Simulation summary

corundum (alumina), point defect $\mathrm{Cu_{i}}$, charge 0, spin 1/2, about C1 symmetry, nucleus: Al with 5 O at 1.79 to 2.21 Å and 1 Cu at 2.12 Å, with the most spin by PBEsol on HSE06 geometries (remark: this charge is never the stable one) -> ²⁷Al quadrupolar coupling constant -16.0 MHz, local spin population from Voronoi analysis 0.179 electrons
wurtzite aluminum nitride in P6$_{3}$mc, point defect $\mathrm{Ge_{N}}$, charge 0, spin 1/2, about C1 symmetry, nucleus: Al with 3 N at 1.87 to 1.89 Å and 1 Ge at 2.24 Å, 2.24 Å from the atom with the most spin by r2SCAN on HSE06 geometries -> ²⁷Al quadrupolar coupling constant 1.84 MHz, local spin population from Voronoi analysis 0.017 electrons